First-principles data

When perovskite BaSnO3 (-1% uniaxial strain along [001]) is calculated with r²SCAN, the electron effective mass is 0.20 m_e. Measurements on BaSnO3 (cubic perovskite, Pm-3m) find an electron mass of 0.36 m_e (film, 7.6e+20 carriers per cm³, degenerate n-type). When LaScAl2O6 (P4/mmm, #123) is calculated with PBE, the electron effective mass is 0.82 m_e. When Na5InS4 (P2_1/m, #11) (+1.5% biaxial strain in the (010) plane, other dimensions held) is calculated with PBEsol, the electron effective mass is 0.26 m_e. When Na4Br3Cl (Pm-3m, #221) (+2% biaxial strain in the (001) plane) is calculated with PBEsol, the electron effective mass is 0.33 m_e. We ran r²SCAN on Y4PO4I (C2/m) and found that its electron effective mass is 1.72 m_e. When SnGeO3 (C2/m) (+1.5% biaxial strain in the (001) plane) is calculated with r2SCAN+D3(BJ), the electron effective mass is 0.36 m_e. We ran r²SCAN on K2S2O4ClF (Pm, #6) (-3% uniaxial strain along [100], other dimensions held) (remark: doubtful) and found that its electron effective mass is 0.41 m_e. We ran PBEsol on LaAgSe2 (P212121) and found that its electron effective mass is 1.08 m_e.